Simulation summary

lanthanum lutetium oxide (LaLuO3) (P6_3/mmc), pressure: 4 GPa; PBEsol; relative enthalpy ΔH vs. the R-3c polymorph: 8.37 meV/atom